interstitial H at the (101)[010] symmetric tilt grain boundary in θ-CuAl2, areal solute density 1/0.92 nm⁻²
functional: GGA-PBEsol
remark: not checked against measurements; a lower structure of the clean boundary exists
most negative segregation energy from an interstitial site in bulk CuAl2 (negative if segregation is favoured): -0.09 eV